{"compound": "(11-20)-oriented trigonal ordered In0.5Ga0.5Sb surface", "space_group": "P3m1, no. 156", "system": "d_slab = 8.9 Å", "method": "GGA-PBE", "ionization potential [eV]": 4.7}
{"compound": "ferroelectric LiTaO3", "space_group": "R3c", "system": "(11-20) surface, 10.3 Å film", "method": "GGA-PBE", "ionization potential [eV]": 6.9}
{"compound": "(001)-oriented scheelite-type ZrSiO4 surface", "system": "d_slab = 7.8 Å", "method": "DFT-LDA", "ionization potential [eV]": 7.7}
{"compound": "(001)-oriented orthorhombic GeTe surface", "space_group": "Pnma, no. 62", "system": "d_slab = 4.3 Å", "method": "GGA-PBE", "ionization potential [eV]": 4.6}
{"compound": "SnGeSi4", "space_group": "Imm2", "system": "(010) surface, 12.0 Å film, hydrogen-capped", "method": "DFT-LDA", "ionization potential [eV]": 4.1}
{"compound": "Ge4H", "system": "2D slab, Cl-terminated in place of the outermost H", "method": "GGA-PBEsol", "ionization potential [eV]": 5.8}
{"compound": "(100)-oriented tetragonal ZrO2 surface", "space_group": "P42/nmc, no. 137", "system": "d_slab = 5.4 Å", "method": "DFT-LDA", "ionization potential [eV]": 5.1}
{"compound": "(10-10)-oriented hexagonal GaP surface", "system": "d_slab = 10.1 Å", "method": "GGA-PBE", "ionization potential [eV]": 5.3, "experiment": "GaP (F-43m): ionisation energy 5.86 eV"}
{"compound": "(010)-oriented monoclinic Ca4PAsI2 surface", "space_group": "C2/m, no. 12", "system": "d_slab = 10.9 Å", "method": "DFT-LDA", "ionization potential [eV]": 3.5}
{"compound": "HgZn2Te3", "space_group": "P3m1", "system": "(11-20) surface, 6.6 Å film", "method": "DFT-LDA", "ionization potential [eV]": 5.3}
{"compound": "zinc-blende SiGe", "space_group": "F-43m", "system": "(110) surface, 4.0 Å film, hydrogen-capped", "method": "HSE06@PBE", "ionization potential [eV]": 5.4}
{"compound": "Cd2SnO4", "system": "slab cut parallel to the (010) plane, thickness of about 10 Å, with substitution of the outermost Cd by Zn", "method": "GGA-PBE", "ionization potential [eV]": 6.8}